First-principles data

r2SCAN+rVV10 predicts that Pb(NH₃)₂F₂ (space group C2/m) has a hole effective mass at 6 degrees from the direction perpendicular to the bc plane of 0.80 m0, a valence-band hole effective mass at an angle of 6° to c of 2.2 m0 and a hole effective mass along the b axis of 4.6 m0.
r2SCAN+U predicts that FeAlF₆ (space group R3̄) has a m_h* (ab plane) of 38 m0.
r²SCAN predicts that Cu₂BeBr₄ (space group I4̄2m) has a m_h* (ab plane) of 2.0 m0 and an effective hole mass along the crystallographic c axis of 3.5 m0.
r2SCAN+U predicts that Cs₂CrP₃O₁₀ (space group P2₁/c) has a hole mass 2° off the ab-plane normal of 12 m0.